SG4 gives Hf2Mo3VC6 (P3m1) a DOS within ~0.4 eV of E$_{F}$ of 0.438 states/eV per atom.